Simulation summary

product complex of the gas-phase protolysis Ni(Me-amd)2 + HCOOH → Ni(Me-amd)(HCOO) + HMe-amd, singlet; HMe-amd: N,N'-dimethylacetamidine, Me-amd: N,N'-dimethylacetamidinate by ωB97X-D3(BJ) → Ni-N distance (bond that the reaction breaks) 1.91 Å, Ni-N Mayer bond order (bond that the reaction breaks) 0.55, H-O distance (bond that the reaction breaks) 1.83 Å, H-O Mayer bond order (bond that the reaction breaks) 0.13, Ni-O distance (bond that the reaction forms) 1.90 Å, Ni-O Mayer bond order (bond that the reaction forms) 0.58